Simulation summary

Nb4AsP3 (C2) by PBEsol => average bond length from P to its 6 closest atoms 2.536 Å, average bond length from As to its 6 closest atoms 2.565 Å
As2 Mo1 P1 Ta1 W1 (#8) by LDA => average bond length from P to its 6 closest atoms 2.497 Å, average bond length from As to its 6 closest atoms 2.533 Å
As5 Mo2 P1 Ta2 W2 (#8) by LDA => average bond length from P to its 6 closest atoms 2.485 Å, average bond length from As to its 6 closest atoms 2.546 Å
MoAsP (Cm) by PBEsol => average bond length from P to its 6 closest atoms 2.569 Å, average bond length from As to its 6 closest atoms 2.600 Å